Within HSE06, sodalite-type tetracalcium trialuminate is found to have a calculated minimum direct energy gap of 5.561 eV.